Calculated properties

hydroxylated α-cristobalite SiO₂(101) with 4.9 single silanols per nm², reaction O-H* + VO(OiPr)3 → O-VO(OiPr)2* + iPrOH (first ligand exchange), 1.63 nm² simulation cell by HSE06-D3(BJ)//r2SCAN+rVV10 (remark: r2SCAN+rVV10 missed its lab check on barriers) -> activation barrier (from the adsorbed state) 0.81 eV, transition-state energy (relative to the separated reactants) -0.63 eV, reverse barrier (from the adsorbed products) 0.12 eV, overall barrier (largest rise from any state to a later one, desorption included) 0.81 eV
(2×1)-reconstructed Si(100) carrying one F on every dimer atom, etch step (*Si)2(*SiF)Si• + COF2(g) → (*Si)2(*SiF)SiF + COF(g) (the dangling bond taking F from COF2), in-plane supercell area: 1.18 nm2 by RPBE//r2SCAN+rVV10 (remark: r2SCAN+rVV10 missed its lab check on barriers; semilocal DFT tends to lower or remove radicals' barriers) -> activation barrier (from the adsorbed state) 1.11 eV, transition-state energy (relative to the separated reactants) 1.27 eV, reverse barrier (from the adsorbed products) 1.42 eV, overall barrier (largest rise from any state to a later one, desorption included) 1.27 eV